DFT results

PBEsol gives a (100) slab of Hg<sub>3</sub>STe<sub>2</sub> (Imm2) (d<sub>slab</sub> = 6.7 Å) a VBM depth below vacuum of 5.09 eV.

LDA gives Ti<sub>2</sub>As (P31m) a D(E) averaged from about 0.4 eV below to about 0.4 eV above E<sub>F</sub> of 0.981 states/eV per atom.